First-principles data

## monoclinic hafnium oxide, Y_Hf–Ti_Hf center, charge 0, spin 1/2, about C1 symmetry, nucleus: O with 3 Hf at 2.05 to 2.13 Å, 2.72 Å from the atom with the most spin
DD-PBE0 on HSE06 geometries results
remark: a lower, rearranged state exists
isotropic ¹⁷O hyperfine constant A_iso: -4.20 MHz
¹⁷O dipolar hyperfine coupling T (A∥ = a_iso + 2T): -4.69 MHz
quadrupolar coupling constant χ of oxygen-17: 0.76 MHz
integrated spin magnetization in the atom's Voronoi volume: 0.025 electrons

## wurtzite aluminum nitride (space group P6₃mc), Hᵢ–Ca_Al center, energetically preferred configuration in each charge state
r2SCAN results
remark: not checked against measurements
(1+/0) thermodynamic transition level above the valence band edge: 0.08 eV
∂(ε(+1/0) − E_VBM)/∂P: -1 meV/GPa
pressure coefficient of E_C − ε(+1/0): 44 meV/GPa

## a single Pt adatom at a close-packed step of Ta(110)
transition-state theory on r²SCAN+rVV10 with PBEsol's prefactor results
remark: this method missed its lab check on barriers; the program warned about an electronic state; the slab's magnetism may be an artefact; the prefactor is assumed, and may be tenfold off
exchange rate per path for step descent at 25 °C: 0.00078 s⁻¹
exchange rate per path for step descent at 100 °C: 0.87 s⁻¹
exchange rate per path for step descent at 250 °C: 2600 s⁻¹
exchange rate per path for step descent at 400 °C: 220000 s⁻¹

## 2×1 reconstructed Si₀.₅Ge₀.₅(100) surface, each dimer atom bearing one H, with O added at a density of 3.3 per square nanometre, recoil ejection of SiHO from the surface, single trajectory, E_recoil = 11.79 eV, SiHO with its bridging ligands kicked collectively along the outward normal, 1 Si–Ge + 1 Si–O + 1 O–Si bonds to the surface, Si depth 1.36 Å below the top atom, cell area 1.22 nm², 0 K
r²SCAN molecular dynamics results
highest force resisting detachment of SiHO from the surface: 7.49 eV/Å
upward displacement of the SiHO at maximum restoring force: 0.620 angstrom
emission angle θ with respect to the surface normal as the SiHO comes clear: 19 °
parallel kinetic energy E_∥ of SiHO on clearing the surface: 0.08 eV
kinetic part of the SiHO rovibrational energy at escape: 0.46 eV
lattice kinetic energy as the departing SiHO clears the slab: 2.41 eV

## complex between the products HfCl₄ and HF of the gas-phase HfCl₃F + HCl protolysis, calculated as a singlet
ωB97X-D3(BJ) results
H–F distance (bond formed in the reaction): 0.95 angstrom
Mayer bond order of the H–F bond formed in the reaction: 0.89

## Re (rhenium) (space group P6₃/mmc), suspended (101̄0)-oriented film, 1.19 nm in thickness,, 10 atomic layers, Re termination top and bottom, bulk-truncated d_12 = 0.80 Å
PBEsol on rescaled r²SCAN geometries results
density of states at the Fermi level: 0.822 states/(eV atom)

## Zn₄SeS₃ (space group P4̄3m), Gd_Zn, ordered compound, μ_i set to the pure elements
HSE06 results
remark: the guest's 4f shell is frozen; not checked against measurements
formation energy with the Fermi level at midgap: -1.63 eV
defect charge state q (E_F at midgap): 1 e
formation energy at the VBM for charge state +1: -3.15 eV

## indium gallium oxide (amorphous, 2 In per 1 Ga), Ga atom (neighbours O at 1.87, 1.88 and 1.91 Å; H at 1.55 Å; nearest metal Ga at 3.17 Å; 1.56 Å from the defect) at an O vacancy holding one H (charge +1; as H on metal; the missing O was bonded to 2 In and 2 Ga; nearest metals Ga at 1.8 Å, Ga at 2.6 Å, In at 2.7 Å, Ga at 3.5 Å and Ga at 3.5 Å)
LAK ΔSCF on r²SCAN geometries results
remark: not checked against measurements; a learned potential made the glass; includes a lasting rearrangement of the glass; without the cell's charged background, about 0.2 eV higher per unit of positive charge
Ga 2p chemical shift in binding energy, referenced to the average of all Ga sites in the defect-free film: 0.24 eV

## PH3 adsorbed on Si(100)-(2×1), with one Br on each dimer atom, coverage 0.85 per nm², intact
ωB97M-V//r²SCAN+rVV10 results
remark: not checked against measurements
E_ad (negative values indicate attraction to the surface): -0.19 eV

## α-cristobalite SiO2(101) with 4.9 single silanols per nm², etch step (*O)2GeF2 + HF(g) + H2O(g) → (*O)GeF3 + *OH + H2O(g) (HF breaking the Ge-O back bond, with H2O as the proton's relay; once the site has reacted with 1 HF; Ge in place of the reacting Si atom), 1.63 nm² cell
r²SCAN+rVV10 results
E_HOMO − E_vac of the slab before reaction: -8.33 eV
LUMO level of the slab before the etch step (E_vac = 0): -2.11 eV
E_HOMO − E_vac of the slab (after the step, any gaseous product desorbed): -8.13 eV
vacuum-aligned lowest unoccupied level of the product slab, free of gaseous products: -2.67 eV

## wurtzite gallium nitride (space group P6₃mc), Ca_Ga–As_N center, charge 0, spin 1/2, about C3v symmetry, nucleus: N with 3 Ga at 1.88 to 1.91 Å and 1 Ca at 2.19 Å, 3.52 Å from the atom with the most spin, mean of 3 alike
HSE06 results
smallest-magnitude principal value of the ¹⁴N hyperfine tensor: 0.41 MHz
intermediate-magnitude principal value of the ¹⁴N hyperfine tensor: 0.44 MHz
principal ¹⁴N hyperfine coupling constant of largest magnitude: 3.66 MHz
core contribution to A_iso(¹⁴N): -0.96 MHz

## reaction of Mo(OH)₃Cl with H₂O to form Mo(OH)₄ and HCl in the gas phase
collision-limit rate theory on ωB97M-V//ωB97X-D3(BJ) results
remark: this method missed its lab check on rates; no saddle was found, and the real rate may be far lower
upper-bound log₁₀[k_∞(100 °C)/(cm³ molec⁻¹ s⁻¹)]: -18.6
upper-bound log₁₀[k_∞(200 °C)/(cm³ molec⁻¹ s⁻¹)]: -16.5
upper-bound log₁₀[k_∞(300 °C)/(cm³ molec⁻¹ s⁻¹)]: -15.1
upper-bound log₁₀[k_∞(400 °C)/(cm³ molec⁻¹ s⁻¹)]: -14.1

## reaction Ti(CH3)Cl3(g) + 7 SiH3Cl(g) → TiSi2(s) + 5 SiCl2(g) + 10 H2(g) + CH4(g)
RPBE//rev-vdW-DF2 results
remark: this method missed its lab check, putting depositions too far uphill
electronic energy change of the reaction, ΔE: 5.62 eV
ΔG_rxn (200 °C, each gas at 1 bar): 0.67 eV
ΔG_rxn (300 °C, each gas at 1 bar): -0.26 eV
ΔG_rxn (400 °C, each gas at 1 bar): -1.20 eV

## [Ru(C₆H₅O₇)(H₂O)₃]⁻ anion in water, octahedral, singlet, ligand bound by 1 alcohol OH and 2 carboxyl O, protonated at coordinated alcohol O; ligand, in any protonation state: citrate
B3LYP-D4/C-PCM with 12 explicit outer waters results
remark: a structure keeps a stray imaginary mode
average bond distance between Ru and the carboxyl O of the ligand: 2.078 angstrom
⟨r(Ru–OH_alcohol)⟩: 2.092 angstrom
average Ru–O_w bond distance: 2.169 angstrom
number of hydrogen bonds donated to outer-sphere water molecules: 6
total number of HBs accepted from the outer solvating waters: 10

## indium zinc oxide (amorphous, 1 In per 5 Zn), Zn atom (bonded to 4 O; 3.84 Å from the defect) at an O vacancy (charge 0; the missing O was bonded to 4 Zn; nearest metals Zn at 1.7 Å, Zn at 1.7 Å, Zn at 1.8 Å, Zn at 2.4 Å and Zn at 3.2 Å)
HSE06 on r²SCAN geometries results
remark: such values missed their lab check; a learned potential made the glass
⁶⁷Zn quadrupole coupling C_Q (eQV_zz/h): -25.2 MHz

## NH₃ on the (321) surface of molybdenum precovered with 6.3 iodine atoms per nm², slab area 1.11 × 10⁻¹⁴ cm² per cell
optB88-vdW//rev-vdW-DF2 results
remark: the same calculation in rev-vdW-DF2 missed its lab check on clean surfaces
adsorption energy, with more negative values meaning stronger binding: -1.04 eV
change in adsorption energy relative to the clean surface (positive = weaker binding): 0.15 eV

## the aqueous cleavage of the Si-O bond of Si(OH)3-OAl(OH)3⁻ (a cluster model of a silicate of Al) by F⁻, 3 further explicit waters, etchant at 1 mol/L, associative path
ωB97M-V/SMD//B3LYP-D4 results
remark: this method missed its lab check; continuum solvation is poor at so high a charge; includes the metal's uptake of water; the metal may hold too few waters; forms with a further bridge, which can be much lower, were left out
free-energy difference at 25 °C (first intermediate, an adduct, minus separated reactants): 58.1 kJ mol⁻¹
Gibbs energy ΔG of transition state 2 (transfer of hydrogen) relative to the infinitely separated reactants at 25 °C: 89.9 kJ mol⁻¹
second-intermediate free energy referenced to the free reactants (adduct, 25 °C): 67.4 kJ mol⁻¹
Gibbs energy ΔG of the Si–O bond-breaking transition state TS3 at 25 °C referenced to infinitely separated reactants: 89.6 kJ mol⁻¹

## Zr substituting for Ni at the Σ5 (310)[001] symmetric tilt grain boundary in CsCl-type NiAl, one Zr atom per 0.52 nm² of GB area, tension normal to the GB at 0 K, lateral lattice parameters fixed, 112-site bicrystal, minimum width 5.7 Å, GB spacing 13 Å
PBEsol results
remark: not checked against measurements
segregation-induced change in ideal GB tensile strength relative to the clean GB: -12.2 %

## wurtzite zinc oxide, diffusion of interstitial Fe, path: the lowest for long-range travel within one plane, charge +2
HSE06 results
remark: a rival form or path lies close; not checked against measurements
migration volume (positive if pressure raises the barrier): 3.4 Å^3

## rearranged OH-bearing amorphous InGaZnO₄ surface at an adsorbed HCl coverage of 5.2 nm⁻², reaction HCl(g) → HCl(surface, split or whole), periodic surface cell, 1.16 nm² in area
r²SCAN+rVV10 results
remark: not checked against measurements; a rebuilt layer, which a real surface needn't reach; one patch of a glass that a learned potential made
average reaction energy from zero to this coverage: -1.59 eV
average ΔE of reaction over the coverage range from 3.4 per nm² to the present coverage: -1.36 eV

## gaseous HfI3
PBE0-D3(BJ) results
magnitude of the electric dipole moment, μ: 0.00 D

## Mg-Zr co-doped wurtzite GaN with 16.7% Mg and 16.7% Zr on the cation sites, (0001) film under +2% biaxial strain, one quasirandom Ga₃₂Mg₈Zr₈N₄₈ supercell, lowest of the unconstrained polarization-reversal paths found, 48 f.u. reversed
r²SCAN+rVV10 results
remark: not checked against measurements
polarization reversal barrier: 77.6 meV per formula unit

## bond cleavage in HCOOH* to yield COOH* and H* on Ru(0001) with an acetylacetonate adlayer of 2.5 ligands nm⁻², 1.59 nm² cell, acac: acetylacetonate
harmonic transition-state theory on RPBE//rev-vdW-DF2 results
remark: the saddle is mainly another motion than the bond's breaking; the reactant is unbound in this method, so this means little
log10 of the forward rate coefficient in s⁻¹ at 200 °C: 13.0
log10 of the forward rate coefficient in s⁻¹ at 300 °C: 13.1
log10 of the forward rate coefficient in s⁻¹ at 400 °C: 13.1

## As on a Si site at the Si-terminated CoSi₂(111)/N-terminated wurtzite AlN(0001̄) coincidence interface, solute coverage 1 atom per 1.10 nm², 9:13 coincidence cell, 13.9° rotation, AlN strained 0.7% and 0.7%
r2SCAN results
remark: not checked against measurements; an idealized interface, with no sites tried inside the AlN
minimum segregation energy over all sites, relative to a substitutional site in bulk CoSi₂ (negative if bound): -0.51 eV

## gas-phase protolysis SiH(N(CH3)2)3 + CH3SH → SiH(N(CH3)2)2(SCH3) + HN(CH3)2
ωB97X-D3(BJ) results
entropy change of the reaction at 298 K and 1 bar: 13.7 J/(mol K)
ΣZPE(products) − ΣZPE(reactants): 9.0 kJ mol⁻¹

## clean Al(111), C atom (bonded to H, O and 2 C) of intact adsorbed iPrOH, surface coverage 0.91 nm⁻²
r²SCAN ΔSCF on r²SCAN+rVV10 geometries results
remark: not checked against measurements
initial-state part of the C 1s shift (relative to C bonded to H, O and 2 C in gaseous iPrOH, after adding the adsorbate-free surface's work function): 1.64 eV

## c-boron nitride, S_N–C_N center, charge +1, spin 1/2, about Cs symmetry, nucleus: C with 4 B at 1.57 to 1.70 Å, part of the defect and with the most spin
r²SCAN on HSE06 geometries results
integrated spin magnetization in the atom's Voronoi volume: 0.319 electrons

## indium gallium oxide (amorphous, 1 In per 2 Ga), O atom (bonded to 2 In and 1 Ga at 1.83 to 2.16 Å), pristine, quenched model 6
LAK on r²SCAN geometries results
remark: such values missed their lab check; a learned potential made the glass
electric quadrupole coupling constant C_Q of the O-17 nucleus: 3.80 MHz

## the reaction SiH3Cl* → SiH3* + Cl* on Ni/Si-terminated NiSi(111) precovered with 0.6 iPr-dad per nm², 1.54 nm² cell, iPr-dad: 1,4-diisopropyl-1,4-diazabutadiene
RPBE//rev-vdW-DF2 results
remark: an adsorbed state may be short-lived; the saddle is mainly another motion than the bond's breaking; further bonds break past the saddle
E_a from the adsorbed reactant: 0.26 eV

## a-In–Ga–Zn–O with cation ratio In:Ga:Zn = 4:1:1, In atom (bonded to 5 O; to 6 O without the defect; 2.51 Å from the defect) at an O vacancy holding one H (charge +1; as H on metal; the missing O was bonded to 3 In; nearest metals In at 2.1 Å, In at 2.3 Å, In at 2.5 Å, In at 3.1 Å and In at 3.2 Å)
r2SCAN results
remark: such values missed their lab check, which had only other elements; a learned potential made the glass
¹¹⁵In quadrupolar coupling constant C_Q: 104 MHz
asymmetry parameter of the nuclear quadrupole interaction: 0.60

## clean GaP(110), reaction Mg (adatom) + Ga (top layer) → Mg (top layer) + Ga (adatom) (incorporation of an adatom), 1.25 nm² cell
RPBE//r²SCAN+rVV10 results
remark: not checked against measurements
incorporation energy, with negative values meaning that incorporation is favored: -0.36 eV

## single Cr adatom at an A step (with a square microfacet) of Co(0001)
transition-state theory on r²SCAN+rVV10 with RPBE's prefactor results
remark: this method missed its lab check on barriers; functionals disagree on its spin
hopping rate per path for step descent at 25 °C: 5500 s⁻¹
hopping rate per path for step descent at 100 °C: 280000 s⁻¹
hopping rate per path for step descent at 250 °C: 2.5e+07 s⁻¹
hopping rate per path for step descent at 400 °C: 2.9e+08 s⁻¹